Calculated properties

| Compound | Symmetry | Case | Method | Remark | Result |
|---|---|---|---|---|---|
| CTa | Fm-3m, No. 225 | migration of the Mg interstitial | optB86b-vdW on r2SCAN geometries | not checked against measurements | migration barrier (in all three dimensions) 1.68 eV; solution energy at the highest saddle (against bulk Mg) 11.32 eV |
| O2Ru | P42/mnm, No. 136 | V_Ru–S complex, S coordinated by 3 O, vacancy formation energy included, S referenced to S2 gas and removed Ru to elemental Ru | PBEsol on rescaled r2SCAN geometries | not checked against measurements; run without spin, though r2SCAN would give the crystal moments | solution energy (without zero-point energy) 1.52 eV; solution energy (with zero-point energy from r2SCAN) 1.59 eV |
| am-In2O3 | - | O atom (bonded to 4 In; 2.90 Å from the defect) at an O vacancy (charge +2; the missing O was bonded to 3 In; nearest metals In at 2.3 Å, In at 2.3 Å, In at 2.6 Å, In at 3.0 Å and In at 3.5 Å) | DFT (r2SCAN) | not checked against measurements; a learned potential made the glass; includes a lasting rearrangement of the glass; without the cell's charged background, about 0.2 eV higher per unit of positive charge; with the core hole its sign may differ | initial-state O 1s binding-energy shift (relative to its element's mean in the defect-free film) 0.34 eV; initial-state O 1s binding-energy shift (relative to the same atom without the defect) 0.00 eV |
| CoSi | P213, No. 198 | freestanding 1.86-nm-thick (110)-oriented thin film, 36-atomic-layer slab, Si-terminated on both sides, each cut 0.58 Å above the next Co/Si layer | RPBE on rescaled r2SCAN geometries | functionals differ widely on its moments | largest atomic magnetic moment 0.48 μB; lowest atomic magnetic moment (negative if opposed to the largest) -0.01 μB; net sum of the atomic magnetic moments (per 48-atom cell) 2.46 μB |
| Si | - | defect pair of a Pt substitutional and a Ga substitutional, most favourable atomic arrangement for each defect charge | DFT (r2SCAN) | - | transition level above valence band (+1/0) 0.31 eV; pressure coefficient of the transition level's height above the valence band (+1/0) 1 meV/GPa; pressure coefficient of the transition level's depth below the conduction band (+1/0) -18 meV/GPa |
| the reaction H2O* → OH* + H* on Ru(10-15) precovered with 2.4 Me-amd per nm² | - | 1.69 nm² cell, Me-amd: N,N'-dimethylacetamidinate | harmonic transition-state theory on r2SCAN+rVV10//rev-vdW-DF2 | the same calculation in rev-vdW-DF2 missed its lab check on clean surfaces' barriers | log10 of the forward rate constant in s⁻¹ (200 °C) 7.0; log10 of the forward rate constant in s⁻¹ (300 °C) 8.0; log10 of the forward rate constant in s⁻¹ (400 °C) 8.7; log10 of the backward rate constant in s⁻¹ (300 °C, per site at unit coverages) 0.6 |
| indium zinc oxide (amorphous, 2 In per 1 Zn) | - | O atom (bonded to 1 In and 3 Zn; 3.06 Å from the defect) at an O vacancy holding two H (charge +2; as one H on metal and a hydroxyl; the missing O was bonded to 1 In and 2 Zn; nearest metals Zn at 1.7 Å, In at 2.1 Å, Zn at 2.5 Å, In at 3.4 Å and In at 3.5 Å) | LAK on r2SCAN geometries | such values missed their lab check; a learned potential made the glass | quadrupole coupling C_Q of ¹⁷O -1.43 MHz |
| gas-phase dissociation ScCl3(PMe3) → ScCl3 + PMe3 | - | - | B2GP-PLYP-D3(BJ)//ωB97X-D3(BJ) | not checked against measurements | bond dissociation energy at 0 K 1.73 eV |
| indium zinc oxide (amorphous, 5 In per 1 Zn) | - | O atom (bonded to 3 In and 1 Zn; 2.74 Å from the defect) at an O vacancy with one H 3.7 Å away (charge -1; as H on metal; the missing O was bonded to 3 In; the metals nearest to the vacant site are In at 1.9 Å, In at 2.0 Å, In at 2.4 Å, In at 2.7 Å and Zn at 4.0 Å) | DFT (r2SCAN) | not checked against measurements; a learned potential made the glass; the structure isn't a minimum in HSE06; it may ionize in a larger cell; metals trap two of the electrons, and in HSE06 such forms are almost never as stable as charge +1; without the cell's charged background, about 0.2 eV higher per unit of positive charge; with the core hole its sign may differ | initial-state O 1s binding-energy shift (relative to its element's mean in the defect-free film) 0.14 eV; initial-state O 1s binding-energy shift (relative to the same atom without the defect) -0.19 eV |
| amorphous In-Ga oxide (In:Ga = 3:1) | - | O atom (bonded to 4 In; 3.80 Å from the defect) at interstitial H (charge +1; as a hydroxyl; nearest metals In at 2.4 Å, In at 2.6 Å, In at 2.6 Å, In at 2.8 Å and In at 2.9 Å) | DFT (r2SCAN) | not checked against measurements; a learned potential made the glass; without the cell's charged background, about 0.2 eV higher per unit of positive charge; with the core hole its sign may differ | initial-state O 1s binding-energy shift (relative to its element's mean in the defect-free film) 0.30 eV; initial-state O 1s binding-energy shift (relative to the same atom without the defect) 0.04 eV |
| C on O's site near the interface of amorphous HfO2 on amorphous InGaZnO4 | - | 1.0 Å into the amorphous InGaZnO4 from interface 2 | HISS | one site in one model; shallow levels aren't counted; includes a wider rearrangement of the stack | stable charge with the Fermi level at the VBM of amorphous InGaZnO4 6 e; stable charge with the Fermi level at the CBM of amorphous InGaZnO4 4 e |
| GaAs(110)-supported Sn_4 cluster (bare support) | - | lowest-energy structure found, unreacted with the surface | DFT (PBEsol) | the same calculation in r2SCAN+rVV10 missed its lab check; the flat form isn't level | binding energy per atom against isolated adatoms (positive if bound) 0.33 eV; energy to detach one atom as an isolated adatom 0.62 eV; energy to split into adsorbed clusters of 2 and 2 atoms 0.68 eV |
| gallium zinc oxide (amorphous, 1 Ga per 5 Zn) | - | O atom (bonded to 4 Zn; 3.62 Å from the defect) at an O vacancy (charge 0; the missing O was bonded to 1 Ga and 3 Zn; nearest metals Zn at 1.5 Å, Zn at 1.6 Å, Zn at 1.6 Å, Ga at 2.6 Å and Zn at 3.2 Å) | HSE06 on r2SCAN geometries | such values missed their lab check; a learned potential made the glass | quadrupole coupling C_Q of ¹⁷O 2.78 MHz |
| Ta4N5 | I4/m | C migration by the interstitial mechanism, on the way C takes a site of N and pushes that atom out, in the fastest direction, along [001] | RPBE + harmonic transition-state theory on rescaled r2SCAN geometries and vibrations | not checked against measurements; most of the impurity would be trapped at vacancies, so a measured diffusivity would be lower | log10 of the diffusivity in m²/s (100 °C) -43.2; log10 of the diffusivity in m²/s (400 °C) -26.4; log10 of the diffusivity in m²/s (800 °C) -18.6; activation energy of diffusion (Arrhenius slope at 400 °C) 2.79 eV; log10 of the diffusion prefactor D0 in m²/s (400 °C) -5.5 |
| monoclinic O2Zr | - | defect pair of an Y atom occupying a Zr lattice site and a Sc atom occupying a Zr lattice site, charge -1, spin 1/2, about C1 symmetry, nucleus: O with 2 Zr at 2.05 to 2.12 Å and 1 Sc at 2.08 Å, 2.8 Å from the atom with the most spin | r2SCAN on HSE06 geometries | this charge is never the stable one; in a test radical the isotropic part was over 25% off the all-electron value | isotropic ¹⁷O hyperfine coupling a -12.9 MHz; axial ¹⁷O hyperfine coupling b (A∥ = a + 2b) -10.9 MHz |
| nitrided SiO2 on Si0.75Ge0.25(110) strained to Si | - | O atom (bonded to 2 Si at 1.60 to 1.66 Å with an angle of 157°; 3.1 Å from the defect's centre; 0.7 Å into the amorphous SiO2 from the interface) at a Si dangling bond (backed by two Si and one Ge) (charge -1; 0.3 Å into the Si0.75Ge0.25 from the interface) in a stack | r2SCAN ΔSCF on HSE06 geometries | atoms' shifts narrowly missed their lab check; one small model of the interface | core-level O 1s binding-energy shift (relative to the same atom without the defect) -0.56 eV |
| gas-phase oxidative addition Cu(acac) + N2H4 → Cu(acac)(NH2)2 | - | acac: acetylacetonate | ωB97X-D3(BJ) | spin-contaminated | activation entropy at 298 K and 1 bar (from separated reactants, singlet path) -156.3 J/(mol K); zero-point contribution to the activation enthalpy (from separated reactants, singlet path) -5.6 kJ/mol |
| decomposition of surface-bound CH3CHOH to surface-bound CH3COH and hydrogen adatom on Pt(111) | - | - | RPBE//rev-vdW-DF2 | not checked against measurements | reaction energy (each species adsorbed separately) -0.32 eV |
| a Ga dangling bond (backed by two As and one O) near the interface of Al2O3 on cation-terminated In0.5Ga0.5As(001) | - | 0.5 Å into the In0.5Ga0.5As from interface 1, the upper cation-terminated (001) face of In0.5Ga0.5As against Al2O3, total charge -1, reaction: Ga-H → H in one of that atom's back bonds | r2SCAN + transition-state theory with a kT/h prefactor | one path at one site in one model; the bonds that change differ from those named; a carrier stays in the bands, so the reacting atoms have another charge; not checked against measurements | log10 of the zero-point-corrected forward rate per second (at 125 °C) -3.3; log10 of the zero-point-corrected forward rate per second (at 400 °C) 3.6 |
| Mo | Im-3m, No. 229 | cleavage fracture on a (100) plane decorated with P_Mo substitutional defects, 1 P per 4 primitive in-plane unit cells (planar density 2.52 × 10¹⁴ cm⁻²), electrically neutral cell, fracture plane between layers initially 1.58 Å apart | RPBE on rescaled r2SCAN geometries | not checked against measurements; may be of another magnetic state | relaxed work of separation (both faces together) 5.14 J/m² |
| interstitial H in amorphous In-Ga-Zn oxide (In:Ga:Zn = 2:3:1) | - | 174-atom sample no. 6 | DD-PBE0 + transition-state theory with r2SCAN prefactors | a learned potential made the glass; the activation energy is too high, to judge by measurements | log10 of the diffusivity's Arrhenius prefactor in cm²/s (charge +1, 100 to 400 °C) -1.9 |
| O-covered CoSi2(111), Si-Co-Si trilayer terminated (24.6 O per nm², starting from the bare surface) | - | 1.10 nm^2 surface supercell | r2SCAN+rVV10 | a rebuilt layer, which a real surface needn't reach; the slab may be too thin | mean Bader charge before the modification (lifted surface Si bonded to 4 O of the added atoms) 0.49 e; mean Bader charge after the modification (lifted surface Si bonded to 4 O of the added atoms) 3.35 e |
| bare Cu(111) | - | C atom (bonded to 3 H and O; C-O 1.42 Å; one of 2 alike) of intact adsorbed Al(OMe)3, coverage 1.14 per nm² | PBEsol ΔSCF on r2SCAN+rVV10 geometries | its lab check passed, but had no case like this | core-level C 1s binding energy (from the Fermi level, calibrated to one measured line) 285.64 eV |
| fluorinated monoclinic HfO2(-111) surface at a F coverage of 18.3 nm⁻² | - | etch step *HfF4 + HF(g) → *HfF4-F + H (on 1 O) (HF splitting its H-F bond), starting geometry around one Hf atom: Hf-O bonds of 1.96, 1.98, 2.22 Å, Hf-F bonds of 2.01, 2.05, 2.14, 2.34 Å, in a cell of 1.31 nm² | r2SCAN+rVV10 | not checked against measurements; an adsorbed atom ends beneath the surface; other bonds change too; the surface is metastable, as it has a lower form | energy of the same dissociation (from the separated reactants to its lowest product found, which may be bonded otherwise than in the equation) -0.16 eV |
| first transition state in the aqueous cleavage of the Si-Si bond of Si(OH)3-SiH2PH2 (a cluster model of phosphorus-doped silicon) by OH⁻ | - | 3 further explicit waters, etchant at 1 mol/L, associative path; at this point: Si-O forms and H transfer | ωB97M-V/SMD//B3LYP-D4 | - | Si-Si Wiberg bond order (bond to the leaving group) 0.88; intrinsic atomic orbital charge on the central Si 1.53 e; intrinsic atomic orbital charge on the leaving Si 0.29 e; Si-O Wiberg bond order (forming bond) 0.16 |
| amorphous Ga-Zn oxide (Ga:Zn = 5:1) | - | Ga atom (bonded to 4 O; 3.03 Å from the defect) at interstitial H (charge -1; as a hydroxyl; nearest metals Ga at 2.4 Å, Ga at 2.6 Å, Zn at 2.7 Å, Ga at 3.0 Å and Ga at 3.2 Å) | LAK on r2SCAN geometries | such values missed their lab check; a learned potential made the glass; metals trap two of the electrons; includes a lasting rearrangement of the glass | quadrupole coupling C_Q of ⁷¹Ga -22.5 MHz |
| fluorinated wurtzite ZnO (10-10) surface with an F coverage of 11.9 nm⁻² | - | ligand transfer F* + SiF3Cl → Cl* + SiF4, which hands Cl to a top Zn atom (originally bonded to 4 F and 1 O), 1.34 nm^2 surface supercell | r2SCAN+rVV10 | not checked against measurements; other bonds change too; the product has a lower form; the surface is metastable, as it has a lower form | reaction energy (from the separated reactants to the separated products) -0.44 eV; desorption energy of the gaseous product 0.61 eV |
| gaseous Sn(CH2SiMe3)Cl3 | - | name: trichloro(trimethylsilylmethyl)tin | binary-encounter-Bethe (BEB) theory on G0W0 levels//ωB97X-D3(BJ) | not checked against measurements | total electron-impact ionization cross section at 12 eV 0.372 Å²; total electron-impact ionization cross section at 15 eV 3.78 Å²; total electron-impact ionization cross section at 20 eV 11.1 Å²; total electron-impact ionization cross section at 30 eV 21.0 Å²; total electron-impact ionization cross section at 50 eV 28.3 Å²; total electron-impact ionization cross section at 70 eV 29.3 Å² |
| α-Al2O3(0001) hydroxylated to 15.3 bridging OH/nm² | - | reaction O-H* + O-Al(OH)2* → (O)2Al(OH)* + H2O (condensation; following O-H* + AlMe3 → O-AlMe2* + CH4 and then O-AlMe2* + H2O → O-AlMe(OH)* + CH4 and then O-AlMe(OH)* + H2O → O-Al(OH)2* + CH4; the grafted Al is bonded to one O and one OH of the surface), slab area 1.37 nm² per cell | r2SCAN+rVV10 | - | highest occupied level of the slab (before the step, relative to vacuum) -5.74 eV; lowest unoccupied level of the slab (before the step, relative to vacuum) -0.69 eV; change in the cell's outward dipole (at the transition state, from the surface before the step) -0.31 e Å |
| a-Si3N4 with 4.3 NH2 sites and 4.3 NH sites per nm² of surface | - | C atom (in a molecule with no bond to the surface; bonded to 3 H and N; one of 2 alike) of intact adsorbed SiMe3(NMe2), surface coverage 0.86 nm⁻² | HSE06 ΔSCF on r2SCAN+rVV10 geometries | its lab check passed, but had no case like this; one small patch, and a learned potential made the glass; the surface is metastable, as it has a lower form | core-level C 1s binding energy (from the vacuum level of the adsorbate-free surface, calibrated to one measured line) 290.24 eV |
| NiSi2 | Fm-3m, No. 225 | solute Pt atoms, Δμ_i ≤ 0 and vacancy E_f ≥ 0 as the only bounds on the rich limits, no limits from other compounds | DFT (r2SCAN) | not checked against measurements | equilibrium activation energy of diffusion as an interstitial, from its most stable site (Ni-rich) 5.02 eV; equilibrium activation energy of diffusion as an interstitial, from its most stable site (Si-rich) 4.85 eV |
| indium zinc oxide (amorphous, 1 In per 2 Zn) | - | O atom (neighbours Zn at 1.96 Å (which has 5 O), Zn at 1.97 Å (4 O), In at 2.13 Å (6 O), In at 2.25 Å (6 O)), quenched structure 5, no defects | r2SCAN ΔSCF | not checked against measurements; a learned potential made the glass | core-level O 1s binding-energy shift (relative to its element's mean in the defect-free film) -0.47 eV |